First-principles data

Compound  Space group  System  Functional  Remark  Result  observed
SSe₃SnV  -  2D sheet, -0.8% in-plane biaxial strain  PBEsol  -  mean nearest-neighbor separation 2.446 Å; out-of-plane distance between the outermost atoms 3.109 Å; shortest S–neighbor distance in the first coordination shell 2.282 Å; distance from sulfur to the furthest atom in its first coordination sphere 2.282 Å  -
tetragonal HfO₂  -  under uniaxial strain of +2% in the [001] direction  PBE  -  computed minimum direct band gap 4.733 eV  unstrained HfO2 (phase not stated): smallest direct gap 5.9 eV
S₄TaW  P3̄m1  -  PBE+D3(BJ)  -  E_form -1.04 eV/atom  -
GeSc₂Se₂Te₂  Imm2  under 3 GPa pressure  PBE  -  distance from germanium to the furthest atom in its first coordination sphere 3.066 Å; ΔV/V_0 -5.251 %  -
CoO₆Sc₂Sn  P6̄m2  -  PBEsol  -  V/N 11.9 Å3/atom  -
AlPt₃Zn₂  P4/mmm  -  r²SCAN  doubtful: it includes the strain energy of another functional's geometry  E_form -0.79 eV/atom  -
O₃Sc₂  Pbcn  -  PBEsol  -  effective mass of electrons 1.38 m_e  -
CuGeIn₂O₆  P6̄m2  under biaxial strain of +1.5% in the (112̄0) plane  LDA  -  V/N 11.5 Å3/atom  -
Be₃F₉NiRb  P6̄c2  -  PBE+U  -  V/N 13.7 Å3/atom  -
Al₂Ga₃N₅  R3m  -  LDA  -  E_form -1.18 eV/atom  -
zinc-blende BiGa  -  -  PET-MAD-S 1.6 (machine-learned potential)  -  E_form -0.03 eV/atom  -
AlTi  P6̄m2  -  LDA  -  V/N 15.7 Å3/atom  -
BaZrInSi2  Cmmm  -  PET-OMat-S (machine-learned potential)  -  lowest zone-center optical phonon frequency (negative if imaginary) 29.95 cm^-1  -
AuH₄Sb  Cmmm  under 4.5 GPa pressure  PBE+D3(BJ)  -  V/N 10.7 Å3/atom  -
CHf₂Pb MAX phase  -  -  r²SCAN  -  V/N 17.9 Å3/atom  -
MoS₄Sn  P3m1  under 2 GPa pressure  rev-vdW-DF2  -  cell length a 3.447 Å; cell parameter along the c axis 11.35 Å; ρ_calc 4.878 g/cc; mean nearest-neighbor separation 2.491 Å; shortest Sn–neighbor distance in the first coordination shell 2.525 Å; distance from tin to the furthest atom in its first coordination sphere 2.529 Å  -
Ba₂CuLa₂O₆  I4/mmm  using the Tl₂Ba₂CuO₆ cell parameters  vdW-DF-C09  -  density of electronic states g(E) within roughly 0.4 eV on either side of the Fermi level 0.140 states/eV per atom  -
AgLiSe  P4/nmm  -  PBE0  -  computed energy gap 1.67 eV  -
EuNb₂O₆  P4/mmm  under uniaxial strain of +2% in the [001] direction  SevenNet-0 (machine-learned potential)  -  V/N 14.4 Å3/atom  -
Mg₄O₈SnTi  F4̄3m  -  r²SCAN  -  V/N 10.9 Å3/atom  -
Ge₃Si₅  Cm  -  GFN1-xTB (tight binding)  doubtful  effective mass of electrons 0.29 m_e  -
AlLiLu₄S₈  F4̄3m  -  PBE+rVV10L  -  computed minimum direct band gap 1.256 eV  -
GeSb₂Se₄  -  2D sheet, -0.75% in-plane biaxial strain  HSE06@PBE  doubtful  ionisation energy 4.99 eV  -
Ba₂CuO₂Te  P4/mmm  under uniaxial strain of -0.5% in the [001] direction  PBE  -  cell length a 4.152 Å; cell parameter along the c axis 7.951 Å; ρ_calc 6.031 g/cc; mean nearest-neighbor separation 2.563 Å; shortest Ba–neighbor distance in the first coordination shell 2.751 Å; distance from barium to the furthest atom in its first coordination sphere 2.751 Å  -
Si₃Sn₂  C2/m  -  r²SCAN  -  cell length a 21.39 Å; b-axis lattice constant 4.165 Å; cell parameter along the c axis 5.905 Å; ρ_calc 4.219 g/cc; mean nearest-neighbor separation 2.455 Å; angle β between the conventional lattice vectors a and c 105.7 °  -
AlCu₂GaO₄  Imm2  -  SevenNet-0 (machine-learned potential)  without LO-TO splitting  highest Γ-point phonon frequency 750 cm^-1  -
LuNaSSe  I4₁md  under uniaxial strain of +1.5% in the [110] direction  PBE+D3  -  orientationally averaged effective hole mass (harmonic average) 0.421 m_e; energy relative to the unstrained structure 1.671 meV/atom; tension-positive uniaxial stress 1.511 GPa  -
GaF3  R-3c  on the lattice of AlF3  PBEsol  without LO-TO splitting  highest Γ-point phonon frequency 656 cm^-1  -
HfN₃Zr₂  P3̄m1  -  rev-vdW-DF2  -  density of electronic states g(E) within roughly 0.2 eV on either side of the Fermi level 0.303 states/eV per atom  -
bcc Fe  -  -  rev-vdW-DF2  -  bulk modulus B_0 208 GPa  bulk modulus 160 GPa (approximate value)
InO₄SrTi  I4mm  under 5 GPa pressure  TPSS  -  density of electronic states g(E) within roughly 0.2 eV on either side of the Fermi level 0.270 states/eV per atom  -
MoN₂W  Pnnm  -  PBEsol  doubtful: the cells may differ in a second way, such as a distortion that only some of them made, so their differences needn't come from the stated change  V/N 9.9 Å3/atom  -